r2SCAN meta-GGA gives (Y, W) co-doped monoclinic ZrO2 (P21/c) with 12.5% Y and 6.25% W on the cation sites (stress-free, one quasi-random Zr26Y4W2O64 cell) (remark: not checked against measurements) a pseudocubic lattice parameter, shortest axis of 5.177 angstrom, an intermediate pseudocubic lattice parameter of 5.243 angstrom and a longest pseudocubic axis of 5.346 angstrom.
r2SCAN meta-GGA predicts that an O atom (bonded to 1 In, 2 Ga and 1 Zn; 3.37 Å from the defect) at an O vacancy holding one H (charge +1; as H on metal; the missing O was bonded to 2 In and 2 Zn; nearest metals Zn at 1.7 Å, In at 2.3 Å, Zn at 2.4 Å, In at 2.8 Å and Zn at 4.3 Å) in underdense amorphous InGaZnO4 of density 5.24 g/cm³ (remark: not checked against measurements; a learned potential made the glass; includes a lasting rearrangement of the glass; without the cell's charged background, about 0.2 eV higher per unit of positive charge; with the core hole its sign may differ) has a ΔE_B(O 1s, initial state) with respect to the pristine-film O average of 0.08 eV and an initial-state O 1s core-level binding energy shift relative to the same atom in the defect-free structure of 0.11 eV.